Computed values

Calculations on La<sub>2</sub>FeIr<sub>4</sub>P<sub>3</sub> in P-4m2 with r2SCAN yield an electrons per atom (filled shells, La 5d) of 2.4, a band centre from the Fermi level (filled shells, La 5d) of -3.31 eV, an electrons per atom (filled shells, La 4f) of 0.2, a band centre from the Fermi level (filled shells, La 4f) of -2.35 eV, an electrons per atom (filled shells, Fe 3d) of 6.6 and a band centre from the Fermi level (filled shells, Fe 3d) of -3.33 eV. With r²SCAN+U, we obtain for CoSeO3·2H2O in P21/c an electrons per atom (filled shells, Co 3d) of 7.2, a band centre from the valence band top (filled shells, Co 3d) of -2.27 eV, an electrons per atom (filled shells, H 1s) of 0.4, a band centre from the valence band top (filled shells, H 1s) of -7.75 eV, an electrons per atom (filled shells, Se 4p) of 2.1 and a band centre from the valence band top (filled shells, Se 4p) of -5.06 eV. With r2SCAN, we obtain for WSb2O6 in P-1 an electrons per atom (filled shells, O 2p) of 4.9 and a band centre from the valence band top (filled shells, O 2p) of -3.30 eV. With r2SCAN, we obtain for La<sub>3</sub>Zn<sub>2</sub>Ga<sub>3</sub> in Cmcm an electrons per atom (filled shells, Ga 4s) of 1.2, a band centre from the Fermi level (filled shells, Ga 4s) of -6.21 eV, an electrons per atom (filled shells, Ga 4p) of 2.5 and a band centre from the Fermi level (filled shells, Ga 4p) of -1.85 eV. Calculations on Ba<sub>4</sub>SbAs<sub>2</sub> in I-42d with r²SCAN+rVV10 yield an electrons per atom (filled shells, As 4s) of 1.8, a band centre from the Fermi level (filled shells, As 4s) of -8.77 eV, an electrons per atom (filled shells, As 4p) of 4.8 and a band centre from the Fermi level (filled shells, As 4p) of -0.73 eV. With r2SCAN, we obtain for SrPtSeO<sub>6</sub> in P312 an electrons per atom (filled shells, Pt 5d) of 7.6, a band centre from the valence band top (filled shells, Pt 5d) of -3.55 eV, an electrons per atom (filled shells, Se 4p) of 1.4, a band centre from the valence band top (filled shells, Se 4p) of -6.92 eV, an electrons per atom (filled shells, O 2p) of 4.9 and a band centre from the valence band top (filled shells, O 2p) of -3.39 eV. With r2SCAN, we obtain for Rb<sub>2</sub>TiF<sub>6</sub> in P6<sub>3</sub>mc an electrons per atom (filled shells, Rb 4p) of 6.0, a band centre from the valence band top (filled shells, Rb 4p) of -6.27 eV, an electrons per atom (filled shells, Ti 3d) of 1.8, a band centre from the valence band top (filled shells, Ti 3d) of -2.26 eV, an electrons per atom (filled shells, F 2p) of 5.6 and a band centre from the valence band top (filled shells, F 2p) of -1.10 eV. With r2SCAN, we obtain for Y<sub>2</sub>IrAu<sub>3</sub>Al<sub>4</sub> in P-4m2 an electrons per atom (filled shells, Y 4d) of 2.0, a band centre from the Fermi level (filled shells, Y 4d) of -2.46 eV, an electrons per atom (filled shells, Ir 5d) of 8.2, a band centre from the Fermi level (filled shells, Ir 5d) of -2.86 eV, an electrons per atom (filled shells, Au 5d) of 9.5 and a band centre from the Fermi level (filled shells, Au 5d) of -5.88 eV. Calculations on Ca<sub>3</sub>Zn<sub>2</sub>Sn in Cmmm with r2SCAN yield an electrons per atom (filled shells, Zn 3d) of 10, a band centre from the Fermi level (filled shells, Zn 3d) of -7.27 eV, an electrons per atom (filled shells, Sn 5s) of 1.8, a band centre from the Fermi level (filled shells, Sn 5s) of -7.16 eV, an electrons per atom (filled shells, Sn 5p) of 3.9 and a band centre from the Fermi level (filled shells, Sn 5p) of -1.86 eV. With r2SCAN, we obtain for CaIr2In9 in P6/mmm an electrons per atom (filled shells, Ir 5d) of 8.1, a band centre from the Fermi level (filled shells, Ir 5d) of -3.16 eV, an electrons per atom (filled shells, In 5s) of 1.1, a band centre from the Fermi level (filled shells, In 5s) of -6.02 eV, an electrons per atom (filled shells, In 5p) of 2.1 and a band centre from the Fermi level (filled shells, In 5p) of -3.70 eV. With r2SCAN, we obtain for Ca<sub>3</sub>Zn<sub>2</sub>Ga in P4/mmm an electrons per atom (filled shells, Zn 3d) of 10, a band centre from the Fermi level (filled shells, Zn 3d) of -7.18 eV, an electrons per atom (filled shells, Ga 4s) of 1.7, a band centre from the Fermi level (filled shells, Ga 4s) of -5.79 eV, an electrons per atom (filled shells, Ga 4p) of 3.0 and a band centre from the Fermi level (filled shells, Ga 4p) of -1.37 eV. With r2SCAN, we obtain for FePd<sub>2</sub>Au<sub>3</sub> in P-1 an electrons per atom (filled shells, Fe 3d) of 6.4, a band centre from the Fermi level (filled shells, Fe 3d) of -3.70 eV, an electrons per atom (filled shells, Pd 4d) of 9.4, a band centre from the Fermi level (filled shells, Pd 4d) of -2.57 eV, an electrons per atom (filled shells, Au 5d) of 9.7 and a band centre from the Fermi level (filled shells, Au 5d) of -4.46 eV.